PBEsol+D3(BJ) predicts that the ordered Cd₀.₂Zn₀.₈S₀.₄Te₀.₆(112̄0) surface (space group R3m) (4.2-Å-thick slab) has an EA of 2.99 eV. MS-B86bl gives the neutral point defect Se_Sn in a sheet of PdSnSe₄ (simulation box of 36 atoms) an EA of 4.85 eV. HSE06 gives the MgHg₂Se₃(100) surface (space group Imm2) (6.5-Å-thick slab) an EA of 4.01 eV. HSE06 gives the KBrF₆(112̄0) surface (space group R3̄m) (7.7-Å-thick slab) an EA of 3.64 eV. r2SCAN predicts that the (110) surface of MgSbSe2Br (space group C2/m) (11.3 Å film) has an EA of 4.15 eV. r2SCAN predicts that the point defect S_Se in a sheet of Mg₂SeI₂ (1-in-7 replacement) has an EA of 3.24 eV. r2SCAN predicts that the GeSi₅(101̄1) surface (space group R32) (H-capped slab of thickness 11.1 Å) has an EA of 3.38 eV. r2SCAN gives the AgCuGeSe₃(010) surface (space group Cc) (12.1-Å-thick slab) an EA of 4.82 eV. PBEsol gives the TlPtAsO₆(112̄0) surface (space group P312) (10.2-Å-thick slab) an EA of 6.70 eV. r²SCAN+D3(BJ) gives the Ca₂MgO₃(100) surface (space group Immm) (9.7-Å-thick slab) an EA of 1.41 eV. LDA predicts that a sheet of Bi2SSeI2 (space group Pm) (1 layer) (remark: doubtful) has an EA of 4.76 eV. r2SCAN gives the CaY₂Se₄(110) surface (space group Imma) (8.7-Å-thick slab) an EA of 3.34 eV.